| crystal | space group | theory | remark | E_f [eV per atom] |
|---|---|---|---|---|
| Zr12Al5GaN6 | #189 | GGA-PBEsol | - | -1.2 |
| Fe7SnAl4 | P-3m1 | r²SCAN | - | -0.1 |
| Co2NiGa3 | #123 | HSE | doubtful: it includes the strain energy of another functional's geometry | -0.2 |
| Sr2Ge3O8 | #12 | GGA-PBEsol | - | -2.3 |
| Na2AuCoO4 | #6 | r²SCAN | doubtful: it includes the strain energy of another functional's geometry | -1.2 |
| Au2As2SeS | #7 | r2SCAN+D3(BJ) | - | -0.1 |
| Sn2Zn3Se3Te2 | #166 | HSE | doubtful: it includes the strain energy of another functional's geometry | -0.4 |
| CBr2Se4 | #33 | LDA | doubtful: it includes the strain energy of another functional's geometry | 0.1 |